DFT results

O6 Rh1 Sr2 Ta1(121) surface (I4/m)
functional: DFT-r2SCAN
remark: may be polar
surface energy: 1.6 J/m2

Pd1 Re3(101̄0) surface (P6₃/mmc)
functional: DFT-r2SCAN
surface energy: 2.6 J/m2

As2 Rh1(010) surface (P2₁/c)
functional: DFT-r2SCAN
surface energy: 1.3 J/m2

Ga1 Hf2(112) surface (I4/mcm)
functional: DFT-r2SCAN
surface energy: 2.0 J/m2

N2 O1 Zr6(010) surface (Pnnm)
functional: DFT-r2SCAN
surface energy: 2.4 J/m2

Mn2 Si2 Tb1(001) surface (I4/mmm)
functional: DFT-r2SCAN
surface energy: 1.8 J/m2

TaPt2 (Immm), (015) surface
functional: DFT-r2SCAN
surface energy: 2.5 J/m2

La2 Mg1 Ni9(011̄5) surface (R3m)
functional: DFT-r2SCAN
surface energy: 1.6 J/m2

Li1 O8 Sm1 W2(100) surface (P1̄)
functional: DFT-r2SCAN
surface energy: 0.5 J/m2

Te1 Zn1(110) surface (F4̄3m)
functional: DFT-r2SCAN
surface energy: 0.3 J/m2
expt.: surface energy 0.56 J/m² ((110) face, fracture energy, fracture experiments)

AlSbI6 (C2/m), (001) surface
functional: r2SCAN+rVV10
surface energy: 0.1 J/m2

Al1 Co1 Si1(001) surface (P2₁/m), non-spin-polarized
functional: DFT-r2SCAN
surface energy: 1.6 J/m2

hcp Zn(112̄0) surface
functional: r2SCAN+rVV10
surface energy: 1.2 J/m2
expt.: Zn (P63/mmc): mean surface energy 0.83 J/m² (at melting point)

Mg3Ta2O8 (C2/c), (110) surface
functional: DFT-r2SCAN
surface energy: 0.8 J/m2

BaPdSn3 (I4mm), (103) surface
functional: DFT-r2SCAN
surface energy: 0.7 J/m2

Al1 Y3 Zn2(011̄3) surface (P3̄m1)
functional: r2SCAN+rVV10
surface energy: 1.4 J/m2

Ca3 Pd4 Si4(013) surface (Immm)
functional: DFT-r2SCAN
surface energy: 1.2 J/m2

Cu7 Si1(110) surface (Fm3̄m)
functional: DFT-r2SCAN
surface energy: 1.7 J/m2

Mn11 Sn8(100) surface (Pnma)
functional: DFT-r2SCAN
surface energy: 0.8 J/m2

half-Heusler LiBeSb (F-43m), (111) surface
functional: r2SCAN+rVV10
surface energy: 0.8 J/m2

Mn3 Ni12 Sb1(113) surface (P4/mmm)
functional: DFT-r2SCAN
surface energy: 2.0 J/m2

Sr5Ga2As6 (Pbam), (010) surface
functional: DFT-r2SCAN
surface energy: 0.7 J/m2

Cd3 O6 U1(111) surface (P2₁/c)
functional: DFT-r2SCAN
surface energy: 0.9 J/m2

MgSnBi2 (I-42d), (213) surface
functional: r2SCAN+rVV10
surface energy: 0.6 J/m2